{"formula": "TaPd₄Au₃", "sg": "I4/mmm", "xc": "r2SCAN meta-GGA", "volume [Å³/atom]": 16.2}